Calculated properties

V_O near the a-La₂O₃/a-SiO₂ interface, 6.0 Å into the amorphous SiO2 from interface 1
functional: TASK
remark: one site in one model; shallow levels aren't counted
q for E_VBM ≤ EF ≤ E_CBM in a-La₂O₃: 0.00 e